1. rhombohedral lanthanum aluminate (R-3c, no. 167), vacancy-magnesium pair (V_Al–Mg_Al), charge state -2: r2SCAN (remark: such values missed their lab check, which had only other elements) initial-state La 3d binding-energy shift from the perfect crystal (one atom 2.6 Å from the defect's centre) -0.18 eV, initial-state La 3d binding-energy shift from the perfect crystal (one atom 2.8 Å from the defect's centre) -0.66 eV, initial-state La 3d binding-energy shift from the perfect crystal (one atom 4.4 Å from the defect's centre) -0.24 eV, initial-state La 3d binding-energy shift from the perfect crystal (mean over 2 atoms 4.5 Å from the defect's centre) -0.12 eV